crystal	system	theory	remark	net Pt growth per cycle (100 °C) [atoms/nm²]
three-reactant thermal ALD of platinum on the Pt(111) facet, with a Pt(CH₂CHCH₂)₂ dose, then an O₂ dose, then a CH₃OH dose	doses: 10 Pa for 2 s then 100 Pa for 10 s then 100 Pa for 10 s, with 5 s purges	a mean-field microkinetic model on RPBE//rev-vdW-DF2 (worse than guessing on published processes)	this model missed its lab check; depends on steps whose barriers are unknown; the precursor already loosens a ligand as it lands; the model has no sink for the precursor's carbon, so any that stays limits growth; no growth of Pt, with solid C favoured; that may be false, as this functional puts deposition too far uphill	0.00